Calculated properties

When MoCl5 adsorbed on noncrystalline SiO2 with a surface Si-CH3 concentration of 4.1 per nm² (1.45 nm² of surface per supercell) is calculated with transition-state theory on rev-vdW-DF2//r²SCAN+rVV10 (remark: not checked against measurements; one patch of a glass that a learned potential made; the slab may have a lower form), the log10 of the rate constant of molecular desorption in s⁻¹ (150 °C) is 12.4.